Task: estimate the BEEF-vdW result for zinc diphosphide [#33].
Answer: computed energy band gap 1.60 eV
As measured, ZnP2 (black modification (type 2)) has a band gap of 1.6 eV (single crystal, 2 K, from C exciton series, E parallel to c).

Q: What does LDA+U give for FeSbO4 [Cmmm]?
A: The net magnetic moment μ is 0.83 μ_B/atom.

Task: estimate the AM05 result for Zr$_{2}$AuZn [#123].
Answer: V/N 18.3 A^3/atom

Q: What does MS1 give for RbMg4P2As [P4/mmm]?
A: The V/N is 25.5 A^3/atom.

Task: estimate the DFT-HSE06 result for MgNiCuZn [F-43m] (at 10 GPa) (remark: without LO-TO splitting).
Answer: maximum zone-center phonon frequency (no LO-TO splitting) 335 1/cm

Q: What does DFT-PBEsol give for WCo$_{2}$B$_{4}$ [#71] (remark: without LO-TO splitting)?
A: The maximum zone-center phonon frequency (no LO-TO splitting) is 832 1/cm.

Q: What does DFT-HSE06 give for PbHg$_{2}$Zn$_{2}$Se$_{5}$ [#119]?
A: The computed energy band gap is 1.19 eV.

Q: What does DFT-PBEsol give for Zr$_{2}$RuZn [#123]?
A: The C33 is 180.2 GPa, the C44 is 56.72 GPa, the Poisson's ratio from the Hill-averaged bulk and shear moduli is 0.334, the polycrystalline P-wave velocity is 5.180 km/s, the polycrystalline transverse sound velocity is 2.585 km/s and the θ$_{D}$ from the mean sound velocity is 333.2 K.

Task: estimate the DFT-PBEsol result for AuInPd2 [Pmm2].
Answer: E$_{f}$ -0.30 eV atom⁻¹

Task: estimate the DFT-r2SCAN result for Mg2AlGa3O8 [R-3m].
Answer: C13 102.0 GPa, C33 356.7 GPa, C44 79.37 GPa, Poisson's ratio from the Hill-averaged bulk and shear moduli 0.294, polycrystalline P-wave velocity 8.007 km/s and polycrystalline transverse sound velocity 4.321 km/s

Task: estimate the optB86b-vdW result for Y$_{3}$IrNi$_{2}$ [#123] (remark: doubtful: it includes the strain energy of another functional's geometry).
Answer: E$_{f}$ -0.57 eV atom⁻¹

Q: What does DFT (LDA) give for Ti2AlN [C2/m]?
A: The DOS within ~0.4 eV of E$_{F}$ is 0.505 states/eV per atom.

Q: What does MGGAC give for In4BAs5 [R3m]?
A: The DOS within ~0.2 eV of E$_{F}$ is 0.035 states/eV per atom.

Task: estimate the DFT-r2SCAN result for Sc2PdLi [Immm].
Answer: cell parameter a 4.705 Å, unit-cell parameter b 4.708 Å, c-axis length 6.647 Å, D$_{calc}$ 4.585 g cm⁻³, nearest-neighbor distance averaged over all atoms 2.880 Å and Li–neighbour distance averaged over the 8 closest atoms 2.881 Å

Q: What does PET-OMat-S (machine-learned potential) give for Sr3CaRh6Mg2 [R3m]?
A: The E$_{f}$ is -0.30 eV atom⁻¹.

Task: estimate the PET-OMAD-S (machine-learned potential) result for Cd$_{2}$ZnS$_{2}$Se [#44].
Answer: E$_{f}$ -0.66 eV atom⁻¹